Simulation summary

HSE06 gives Ti3V3Pt2 in R32, No. 155 a formation energy of -0.7 eV per atom. r²SCAN predicts that an indium-on-germanium substitution (next to 1 Ge, 3 Rh and 5 Y) in Y3RhGe3 in P-1, No. 2 (1 in 12) has a density of states N(E) averaged over approximately EF ± 0.4 eV of 0.558 states/eV per atom. LDA predicts that a (110) slab of Al2GeSe in I-42d, No. 122 (8.1 Å film) (remark: doubtful: it includes the strain energy of another functional's geometry) has a specific surface energy of 0.8 J m-2. MS1 gives a (100) slab of TlHfS2Cl in P21/m, No. 11 (16.0 Å film) an electron affinity χ of 3.9 eV. HISS predicts that a neutral gallium-site vacancy in Sc2NiGa in P4/mmm, No. 123 (32-atom cell) has a density of states N(E) averaged over approximately EF ± 0.4 eV of 0.436 states/eV per atom. LDA gives a gallium-on-indium substitution in Y6FeIn2 in P-62m, No. 189 (1 in 6) a density of states N(E) averaged over approximately EF ± 0.4 eV of 1.353 states/eV per atom, a total spin magnetic moment of the cell of 0.000 Bohr magnetons and a maximum spin magnetic moment on a single atom of 0.210 Bohr magnetons. MACE-MPA-0+D3(BJ) (machine-learned potential) predicts that Sn2ZnO3 in Pmn21, No. 31 (remark: without LO-TO splitting) has a top zone-centre optical mode of 564 cm⁻¹. PBEsol predicts that TaW2MoGe8 in Pm has a density of states N(E) averaged over approximately EF ± 0.4 eV of 0.315 states/eV per atom. r²SCAN predicts that a neutral chromium-site vacancy in CrFe2GaC in P4/mmm, No. 123 (30-atom cell, from the pure elements) has a formation energy E_f of 1.2 eV. r²SCAN gives a copper-on-manganese substitution in Sc2MnTiO6 in R3, No. 146 (1 in 4) an a of 5.236 angstrom, a lattice parameter c of 14.12 angstrom, a ⟨d⟩ from the doped site to its 3 NNs of 1.941 angstrom and a relative change in volume per atom of -0.524 %. r2SCAN+D3(BJ) gives a lithium-on-platinum substitution in 1T-PtS2 (1 in 9) an a of 3.570 angstrom, a ⟨d⟩ from the doped site to its 6 NNs of 2.474 angstrom and a relative change in volume per atom of -4.931 %. r²SCAN predicts that ordered Hf1.5Zr0.5TiNi in I4mm, No. 107 has a formation energy of -0.2 eV per atom.